1. Mg2Rh5GeB2 (space group P4/mbm), r2SCAN structure: r2SCAN + spin-orbit coupling Fermi velocity averaged over the Fermi surface 4.83 ×10⁵ m/s
2. amorphous indium gallium zinc oxide with an atomic ratio of In:Ga:Zn = 5:1:6, In atom (neighbours O at 2.05, 2.08 and 2.10 Å; H at 2.24 Å; nearest metal In at 2.97 Å; 2.11 Å from the defect) at an O vacancy holding one H (charge 0; as H on metal; the missing O was bonded to 2 In and 2 Zn; nearest metals Zn at 1.9 Å, Zn at 2.1 Å, In at 2.1 Å, In at 2.3 Å and In at 3.7 Å): LAK on r2SCAN geometries (remark: not checked against measurements; a learned potential made the glass; the isotropic part lacks core polarization; this form is never the stable one in HSE06) a_iso(¹¹⁵In) 1186 MHz, ¹¹⁵In A-tensor principal value (smallest by absolute value) 1117 MHz, middle eigenvalue of the In-115 hyperfine matrix (ordered by magnitude) 1123 MHz, ¹¹⁵In hyperfine interaction along the principal axis of strongest coupling 1317 MHz
3. bare MgO(100), C atom (in C5H7O2; bonded to H and 2 C) of reacted acetylacetone (enol) (split into C5H7O2 (on Mg) and H (on O)), coverage 0.71 per nm²: PBEsol ΔSCF on r2SCAN+rVV10 geometries (remark: not checked against measurements; other products may be lower) C 1s binding energy shift relative to C bonded to H and 2 C in gas-phase acetylacetone -1.77 eV
4. amorphous Ga-Zn oxide (Ga:Zn = 1:5), O atom (neighbours Ga at 1.84 Å (which has 3 O), Zn at 1.89 Å (4 O), Zn at 2.01 Å (4 O), Zn at 2.41 Å (4 O); 2.44 Å from the defect) at an O vacancy (charge +1; the missing O was bonded to 1 Ga and 3 Zn; nearest metals Ga at 1.7 Å, Zn at 1.9 Å, Zn at 2.2 Å, Zn at 2.7 Å and Zn at 3.3 Å): r2SCAN (remark: a learned potential made the glass; the structure isn't a minimum in HSE06; this form is never the stable one in HSE06) Ns↑ − Ns↓ in the atom's PAW sphere 0.003 electrons, atomic p spin population (PAW sphere) 0.062 electrons
5. hydroxylated monoclinic HfO2(-111), with 2.3 terminal OH and 2.3 bridging OH per nm², reaction O-HfBr3* + H2O → O-HfBr2(OH)* + HBr (co-reactant's ligand exchange; following O-H* + HfBr4 → O-HfBr3* + HBr; the grafted Hf is bonded to two O and one OH of the surface), 1.31 nm² cell: transition-state theory on rev-vdW-DF2//r2SCAN+rVV10 (remark: r2SCAN+rVV10 missed its lab check on barriers; a higher saddle may lie on the way; a lower path may exist; other bonds change too; the barrier may be largely the molecule's release from another site; the products lie above the transition state) decadic logarithm of the rate per available site in 1/s, from the gas phase over the barrier, at 1 Torr and 400 °C 1.6, common logarithm of the rate constant in s⁻¹ for the adsorbed reactant to cross the barrier at 100 °C -7.7, common logarithm of the rate constant in s⁻¹ for the adsorbed reactant to cross the barrier at 200 °C -3.2, common logarithm of the rate constant in s⁻¹ for the adsorbed reactant to cross the barrier at 300 °C -0.3, common logarithm of the rate constant in s⁻¹ for the adsorbed reactant to cross the barrier at 400 °C 1.7
6. gaseous StBu⁺, singlet, rearranged, cation of: tert-butanethiyl radical: ωB97X-D3(BJ) zero-point energy correction 3.298 eV
7. wurtzite Al0.75Sc0.25N(0001) thin-film capacitor with its top and bottom Cr(111) electrodes shorted together, monodomain layer 8 cation planes thick, lower-fraction cation ordered into zigzag chains, abrupt junctions, bcc Cr strained to be commensurate with the layer: RPBE on r2SCAN+rVV10 geometries (remark: the same calculation in r2SCAN+rVV10 missed its lab check; the electrode is strained by up to 7.1%; an electrode reconstructed; sensitive to spin; includes any change in the interface's bonding) switching-induced shift of the electron injection barrier (P away from minus toward the electrode) -0.06 eV
8. H-precovered GaN(0001), reaction site excepted, reaction NH3(g) + CH3* → NH2* + CH4(g) (exchange with a surface group; the molecule's H atom bonds to the surface group's C atom, and the rest of the molecule stays on the surface) at a surface Ga atom, θ_H = 0.75 ML, neighbouring Ga site occupied by H, cell area 1.05 nm²: HSE06-D3(BJ)//r2SCAN+rVV10 (remark: not checked against measurements) Ea from the adsorbed state 1.57 eV, ΔE‡ measured from the infinitely separated reactants -0.38 eV, Eb,rev referenced to the adsorbed products 0.24 eV
9. Ga-substituted rutile TiO2 (8-f.u. supercell, 2 Ga_Ti, 1 oxygen vacancy), (101) epilayer commensurately strained on IrO2, most stable atomic arrangement identified, sp. gr. P1, crystallographic axes of ideal rutile: LDA (remark: not checked against measurements; for one orientation of the dopants) a-axis lattice constant 4.592 Å, cell length b 4.440 Å, length of lattice vector c 2.957 Å, V per formula unit 30.13 Å3, largest absolute difference between a cell angle and 90° 1.7 °
10. gas-phase reaction SiHCl3 + NH3 → SiHCl2(NH2) + HCl: ωB97M(2)//PBE0-D3(BJ) enthalpy of reaction at 298 K 21.2 kJ/mol
11. 4H-SiC (space group P63mc), B on C's site next to B on C's site, 4H polytype, charge +1, spin 1/2, on the quasi-cubic site of C and the quasi-cubic site of C, about C1 symmetry, nucleus: B with 4 Si at 1.94 to 2.12 Å, part of the defect, 2.68 Å from the atom with the most spin: DD-PBE0 on HSE06 geometries (remark: probably depends on the cell's size) a_iso(¹¹B) 6.66 MHz, dipolar hyperfine coupling T of ¹¹B (A∥ = a_iso + 2T) 7.14 MHz, ¹¹B quadrupolar coupling constant CQ 2.78 MHz, ∫(ρ↑ − ρ↓) dV over the atom's Voronoi cell 0.084 electrons
12. the gas-phase dissociative electron attachment e⁻ + MoCpMe → MoCp + CH3⁻: r2SCAN-D4//ωB97X-D3(BJ) (remark: not checked against measurements) reaction threshold energy from thermochemistry at 0 K 2.95 eV
13. C14 Laves phase LuOs2, single-crystalline, specularity parameter p = 0, average over crystal orientations: r2SCAN + a Boltzmann size-effect model (remark: not checked against measurements; its bulk resistivity comes from a calculation that missed its lab check; the mean free path is too short for Boltzmann transport to be reliable) thin-film resistivity at 295 K and 5 nm thickness 107 μΩ cm, thin-film resistivity at 295 K and 10 nm thickness 100 μΩ cm, thin-film resistivity at 295 K and 20 nm thickness 96.7 μΩ cm, thin-film resistivity at 295 K and 50 nm thickness 94.8 μΩ cm
14. an N vacancy near the interface of pseudomorphic Al0.5Ga0.5N on GaN(0001), 1.0 Å into the Al0.5Ga0.5N from interface 1, the Ga face, (0001), of GaN against Al0.5Ga0.5N, at a site bonded to 1 Al + 3 Ga: HSE06 (remark: one site in one model; this method missed its lab check) defect transition level (+3/+1) above EV of GaN 0.47 eV, energy from the +3/+1 defect transition level up to the GaN CBM 2.74 eV, defect transition level (+3/+1) above EV of Al0.5Ga0.5N 0.80 eV, energy from the +3/+1 defect transition level up to the Al0.5Ga0.5N CBM 3.35 eV, defect transition level (+1/0) above EV of GaN 3.15 eV, energy from the +1/0 defect transition level up to the GaN CBM 0.06 eV
15. reaction Al(EtCp)Cl* → AlCl* + (EtCp)* on Al/Ir-terminated IrAl(110): r2SCAN+rVV10//rev-vdW-DF2 (remark: this method puts whole depositions too far uphill) energy of reaction with all species adsorbed separately 0.22 eV
16. gas-phase reaction TiCp(NMe2)3 + HF → TiF(NMe2)3 + CpH: r2SCAN-D4//PBE0-D3(BJ) (remark: not checked against measurements) enthalpy of reaction at 298 K -68.2 kJ/mol
17. gas-phase oxidative addition Rh(EtCp) + H2 → RhH2(EtCp): ωB97M-V//ωB97X-D3(BJ) (remark: this method missed its lab check on transition metals' reaction enthalpies) ΔH_rxn at 298 K -115.1 kJ/mol, ΔG_rxn (100 °C, 1 bar) -64.5 kJ/mol, ΔG_rxn (200 °C, 1 bar) -50.8 kJ/mol, ΔG_rxn (300 °C, 1 bar) -36.9 kJ/mol, ΔG_rxn (400 °C, 1 bar) -23.0 kJ/mol
18. gaseous Fe(acac), name: (acetylacetonato)iron: ωB97M-V without VV10//ωB97X-D3(BJ) (remark: a ground state's spin is unsure) dipole moment 3.69 D
19. unsupported (001) nanosheet comprising 6 cationic layers of orthorhombic Pca21-Hf0.5Zr0.5O2, polar c axis, alternating Hf and Zr planes, 2 H2O adsorbed on each surface per 26 Å² cell, surfaces labeled by the as-cut polarization: one-shot HSE06 on r2SCAN+rVV10 orbitals and geometries (remark: the same calculation in r2SCAN+rVV10 missed its lab check; the film left that phase as it relaxed, and what it became depends on the search; rough, as the bare film leaves this phase) total-energy change on adsorption per H2O added to the pristine slab (negative if stabilizing) -1.270 eV
20. CH2CHCCH on the Al-terminated (001) surface of θ-phase CuAl2: r2SCAN+rVV10//rev-vdW-DF2 (remark: the same calculation in rev-vdW-DF2 missed its lab check on binding energies) ΔG_ads (harmonic approximation, 200 °C, 10 Pa) -1.37 eV, ΔG_ads (harmonic approximation, 300 °C, 10 Pa) -1.07 eV, ΔG_ads (harmonic approximation, 400 °C, 10 Pa) -0.77 eV
21. NiSi (space group Pnma), MnP-type structure, axes b < a < c, in shear on (010) along [001], other stresses relaxed: r2SCAN length of the most stretched Ni–Ni bond at 11.2% shear strain 2.987 Å, length of the most stretched Ni–Ni bond at 12.2% shear strain 3.045 Å, length of the most stretched Ni–Ni bond at 14% shear strain 3.160 Å
22. bare amorphous InGaZnO4, C atom (in C2H5S; bonded to 3 H and C) of reacted EtSH (split into C2H5S (on Zn) and H (on O)), coverage 0.86 per nm²: r2SCAN ΔSCF on r2SCAN+rVV10 geometries (remark: not checked against measurements; one small patch, and a learned potential made the glass; other products may be lower) C 1s BE shift referenced to C with 3 H and one C as bonded neighbours in ethanethiol vapour -0.15 eV, initial-state part of the C 1s shift (relative to C bonded to 3 H and C in gaseous EtSH) 1.14 eV, final-state (screening) part of the C 1s shift (relative to C bonded to 3 H and C in gaseous EtSH) -1.29 eV
23. alpha-quartz GeO2, H at an interstitial site, charge 0, spin 1/2, about C1 symmetry, nucleus: O with 1 H at 0.98 Å and 1 Ge at 1.78 Å, 2.24 Å from the atom with the most spin: DD-PBE0 on HSE06 geometries (remark: this charge is never the stable one) a_iso(¹⁷O) -222 MHz, b(¹⁷O) in A∥ = a + 2b -12.9 MHz, ¹⁷O quadrupolar coupling constant CQ 7.33 MHz, ∫(ρ↑ − ρ↓) dV over the atom's Voronoi cell 0.109 electrons
24. O vacancy near the amorphous ZrO2/amorphous Al2O3 interface, 5.6 Å inside amorphous ZrO2 from interface 2, site with 3 bonds to Zr, EF set at EV of amorphous ZrO2, exchange with O2 molecules: HSE06 (remark: one site in one model; a nearby site is lower; a lower state of another sort isn't counted; not checked against measurements) E_form(q = +1) 2.30 eV
25. wurtzite AlN with O on 6.25% of the anion sites and compensating vacancies on 2.08% of the cation sites, (0001) film at -3% biaxial strain, Al47N45O3 cell: PBEsol (remark: not checked against measurements) static dielectric constant perpendicular to c at fixed strain 7.68, static dielectric constant along c at fixed strain 9.21
26. HfSiO4 in the amorphous state, reaction Si-O + H2 → Si-H + H-O of one molecule with one Si-O bond, scissile bond of 1.6 Å chosen to give a low-energy product, attacked Si center 4-fold coordinated by O, departing O 2-fold by Si with a bond angle of 130°: transition-state theory on r2SCAN+rVV10 (remark: not checked against measurements; a learned potential made the glass; the search is unsure in glasses with a metal; the attacked bond doesn't fully break; no tunnelling or back reaction) log10 rate coefficient (s⁻¹, molecule already at the bond, 400 °C) -0.1, base-10 logarithm of the per-bond reaction rate in s⁻¹ under equilibrium with the gas phase (p = 1 bar, T = 400 °C) -5.8, log10 rate coefficient (s⁻¹, molecule already at the bond, 900 °C) 5.1, base-10 logarithm of the per-bond reaction rate in s⁻¹ under equilibrium with the gas phase (p = 1 bar, T = 900 °C) -0.4
27. free-standing fluorite-type CeO2 (Fm-3m) nanosheet with (111) faces and 5 cation layers, 5 H2O adsorbed on each surface per 51 Å² cell: r2SCAN+rVV10 (remark: not checked against measurements) interlayer separation Δz between cation planes 1 and 2 (plane 1 at the surface, two-face average) 3.125 Å, interlayer separation Δz between cation planes 2 and 3 (plane 1 at the surface, two-face average) 3.134 Å
28. a-SiO2 (4.1 OH/nm²), trichloro(cyclopentadienyl)hafnium adsorbed on a full inhibitor layer of acetic acid (bound by AcOH + OH* → C2H3O2* + H2O; 3.4 per nm²), less one molecule per cell,, surface cell area 1.45 nm²: optB88-vdW//r2SCAN+rVV10 (remark: not checked against measurements; one patch of a glass that a learned potential made; the slab has a lower form) energy of molecular adsorption, with negative values meaning bound -1.02 eV
29. body-centered cubic Ta, substitutional Be dopant: PBEsol (remark: this method missed its lab check) V_rel -6.5 Å3, biaxial strain coefficient of the formation energy, (110) plane, tensile strain positive 80 meV/%, dE_f/dε (uniaxial stress ∥ [100], tensile ε > 0) 22 meV/%
30. Σ3 (110) twist grain boundary in fluorite CoSi2: PBEsol + Landauer transport (remark: the same calculation in r2SCAN missed its lab check on pure metals' clean boundaries) RA 1.68 fΩ m², average electron reflection coefficient 57.5 %, Landauer–Büttiker conductance per unit area 0.3420 ×10¹⁵ S/m²
31. bond scission of adsorbed CH3CH2CH2C that gives CH3CH2CHC* and H* on rhodium (211): rev-vdW-DF2 breaking C-H bond distance at the TS 1.61 Å, ν_imag of the transition state (magnitude, slab frozen) 850 1/cm, net adsorbate charge at the transition state from Bader analysis -0.25 e, ZPE correction to Ea,fwd -0.10 eV
32. Ni-substituting Mo at the [001] symmetric tilt Σ5 (310) grain boundary in CsCl-type NiAl, area per solute atom of 0.78 nm²: r2SCAN (remark: not checked against measurements) lowest segregation energy, referenced to a substitutional site in bulk NiAl (negative values favour segregation) -1.26 eV